Calculated properties

1. Ti₁₅ScNaO₃₂ in Pmm2, no. 25, (001) facet: DFT (r2SCAN) surface formation energy 0.17 J/m2
2. MoO2F2 in R32: DFT (r2SCAN) highest Γ-point phonon frequency without LO–TO splitting 1011 cm⁻¹, wavenumber of the most intense Raman band in the 700–1400 cm⁻¹ region 870 cm⁻¹, Raman efficiency of the most intense line between 700 and 1400 cm⁻¹ 1405.0 10⁻⁹ per cm and steradian, Raman area ratio A_peak/A_total (strongest peak within 700–1400 cm⁻¹ over full spectrum) 55 %, combined scattering efficiency of all Raman peaks from 700 to 1400 cm⁻¹ (longitudinal optical phonons omitted) 1738.7 10⁻⁹ per cm and steradian
3. LaPb₄NaSe₆ in I4₁/amd, no. 141, temperature: 600, bands: hse06, carriers: holes, doping: 19: strained cells' levels (r²SCAN, without spin-orbit coupling) deformation potential constant for holes 2.2 eV
4. GeS₂-II: DD-r²SCANH with spin-orbit coupling Eg^dir − Eg (DD-r2SCANH) 0.33 eV
5. CoSbTe in P2/m, no. 10: DFT (r2SCAN) cell volume per atom 21.0 Å³ per atom
6. Zn₃Te₂Se in Cc, no. 9: r²SCAN+rVV10 density 5.62 g/cm^3, energy above the convex hull of competing phases 13 meV per atom, E_coh per atom 2.75 eV atom⁻¹
7. beta-MoMgO₄ in C2/m, no. 12: DFT (r2SCAN) formation energy per atom -2.49 eV atom⁻¹ [lab value: formation enthalpy = -329.9 kcal/mol (298 K)]
8. RuTa₃ in P4/mmm, no. 123, (001) facet: DFT (r2SCAN) vacuum work function 3.32 eV
9. Ca2TiGeO6 in R3, (01-12) surface: DFT (r2SCAN) surface formation energy 0.95 J/m2
10. AgLaOTe in R-3m, no. 166: DFT (r2SCAN) shear modulus μ 31 GPa, modulus of elasticity 81 GPa
11. Hf2TaN3 in P63/mmc: DFT (r2SCAN) ratio of the two largest principal plasma energies (smaller/larger) 1, solar-weighted absorptance of a planar surface 35 %, light transmittance τv of a layer of thickness 10 nm under daylight illumination 20 %, plasmonic FOM (−Re ε/Im ε) at 633 nm 0.41, optical reflectance for 633 nm light 65 %, reflectance difference between polarizations at 633 nm 7 points
12. BiIn2S4 in P4/nnc: r²SCAN+rVV10 cell volume per atom 27.0 Å³ per atom
13. NbCaN₂ in R-3m, no. 166, compare: mixture: LDA against the same mixture relaxed again ΔE_LDA vs. competing-phase mixture -72 meV per atom
14. stannite HgCu₂SiTe₄ in I-42m, no. 121, temperature: 300: Boltzmann equation in r²SCAN+rVV10 direction-averaged lattice contribution to the thermal conductivity at 300 K from Boltzmann transport theory at the r2SCAN level 2.60 W/m·K, lowest principal lattice thermal conductivity at 300 K from the phonon Boltzmann equation with r2SCAN force constants 2.15 W/m·K, ratio of maximum to minimum directional lattice thermal conductivity at 300 K from the Boltzmann transport equation with the r2SCAN functional 1.32, mean ratio of phonon line width to phonon frequency at 300 K (DFT-BTE, r2SCAN) 2.15 %, off-diagonal share of the lattice thermal conductivity at 300 K from r2SCAN Boltzmann transport 3.22 %
15. Sr₄Si₄C₃ in P2₁, no. 4, (010) facet: DFT (r2SCAN) (remark: may be polar) surface formation energy 0.55 J/m2
16. PdBa₄As₂ in I-42d, no. 122, temperature: 600, bands: hse06, carriers: electrons, doping: 19: phonons at Γ and the response to a field (r²SCAN+rVV10) static dielectric constant εs (AMSET input) 26.7, polar phonon effective energy ħω_eff 16 meV
17. NbAsO₄ in Pna2₁, no. 33: DFT (r2SCAN) density 4.79 g/cm^3, energy above the convex hull of competing phases 32 meV per atom, E_coh per atom 5.62 eV atom⁻¹
18. fluorite-type RaF₂, (331) facet: DFT (r2SCAN) surface formation energy 0.41 J/m2
19. ErHf3Ru4 in Im-3m: DFT (r2SCAN) density 13.33 g/cm^3, energy above the convex hull of competing phases 24 meV per atom, DOS at EF 0.22 per eV per atom
20. Sc₃NaO₃N in Pm-3m, no. 221: DFT (r2SCAN) formation energy per atom -2.89 eV atom⁻¹
21. CaC2-type BaC₂: r²SCAN with the gap of HSE06, with independent particles imaginary refractive index k of the film at 193 nm 0.44, film refractive index at 193 nm 2.09
22. SnBeCu₂Te₄ in I-4, no. 82, (123) facet: r²SCAN+rVV10 (remark: may be polar) surface formation energy 0.56 J/m2
23. AlZnSbTe in R3m, no. 160, compare: mixture: RPBE RPBE equilibrium volume 30.87 Å³ per atom, RPBE formation energy -0.338 eV atom⁻¹
24. Al₂HgGeAs₄ in I-4, no. 82, temperature: 300, grain: 50: Boltzmann equation in PET-MAD, on a structure that the potential relaxed and DFT didn't relative coherence contribution to the lattice thermal conductivity at 300 K (BTE, machine-learned potential) 0.87 %, four-phonon scattering rate normalized to the total rate for heat-carrying phonons at 300 K (BTE with MLP force constants) 15.1 %, phonon MFP at 50% of cumulative κL at 300 K from the Boltzmann transport equation with an MLIP 154.6 nm, lattice contribution to the a-axis thermal conductivity at 300 K (MLFF + BTE) 8.03 W/m·K, lattice thermal conductivity κb at 300 K from BTE calculations with an ML potential 8.03 W/m·K, lattice contribution to the c-axis thermal conductivity at 300 K from Boltzmann transport theory with a machine learning potential (MLP) 6.57 W/m·K
25. PtCo₆TiHf₆CaSb₇As in R3m, no. 160: hybrid DFT (HSE06) calculated band-gap energy 0.46 eV
26. AlCo₃Fe₂ in Cmmm, no. 65: DFT (r2SCAN) cell volume per atom 11.4 Å³ per atom
27. MgSi2H2Br2 in R-3m: r²SCAN+rVV10 shear modulus μ 15 GPa, modulus of elasticity 37 GPa
28. Ca3MgPd2Ag in Cmcm, spin-orbit: if heavy: phonons alone in r²SCAN, at 300 K r2SCAN electron-phonon resistivity at 300 K, SOC-corrected where applicable 15.47 μΩ·cm, electron MFP at 300 K (r²SCAN, incl. SOC correction if any) 12.8 nm
29. SnLa₂S₅ in Pbam, no. 55: r²SCAN+rVV10 shear modulus μ 40 GPa, modulus of elasticity 104 GPa
30. SrCaAg2As2 in P-3m1: rev-vdW-DF2 density 5.85 g/cm^3, energy above the convex hull of competing phases 24 meV per atom
31. BaTe₂O₄F₂·H₂O in C2/c, no. 15: DFT (r2SCAN) electronic contribution to the dielectric constant from r2SCAN 3.14
32. BeNiMn₂ in P4/nmm, no. 129, (312) facet: DFT (r2SCAN) surface formation energy 2.09 J/m2